Computed values

amorphous InGaZnO₄ with a low mass density of 4.75 g cm⁻³, O atom (bonded to 2 In and 1 Ga at 1.86 to 2.14 Å), defect-free, quenched sample 8; HSE06 on r2SCAN geometries (remark: such values missed their lab check; a learned potential made the glass); electric quadrupole coupling constant C_Q of the O-17 nucleus 4.94 MHz